DFT results

Within HISS, H_i point defect near the interface of a-HfO2 on a-In2O3 (d = 0.9 Å from interface 2 into a-HfO2, bonding: 1 O (q = +1), 2 In (q = -1)) (remark: one site in one model; shallow levels aren't counted) is found to have a charge state stable throughout the band gap of amorphous In2O3 of 1 e.